r2SCAN+rVV10 predicts that MnRbCl₂Br (I4/mcm) has a maximum spin magnetic moment on a single atom of 4.492 μ_B.
r2SCAN+D4 gives ordered Cs₀.₅Rb₀.₅LaO₂(112̄0) (P6̄m2) (3.7 Å thick film) an E_vac − E_CBM of 0.7 eV.
HSE06 gives the (001) surface of monoclinic NaSbS2 (C2/c) (8.5 Å film) an E_vac − E_CBM of 3.7 eV.
r²SCAN predicts that a neutral Zn vacancy defect (Vac_Zn) (site 2 of 6) in ordered ZnS₀.₅Se₀.₅ (Pm) (24-atom supercell) has an average nearest-neighbor outward relaxation at the defect site of -0.023 Å and a displacement d_max of the most displaced host atom of 0.090 Å.
HSE06 gives TiPdNi4 (F-43m) a DOS near EF (about ±0.4 eV) of 0.525 states/eV per atom.
PET-OMat-S (machine-learned potential) gives the hafnium niobium silicide HfNb₂Si₂ (P4/mbm) a bulk modulus B of 173 GPa.
PBEsol predicts that the (010) surface of MgCd2ZnO4 (C2/m) (4.7 Å film) has a work function φ of 4.6 eV.
LDA gives PdAu6In2 (C2/m) a DOS near EF (about ±0.2 eV) of 0.288 states/eV per atom.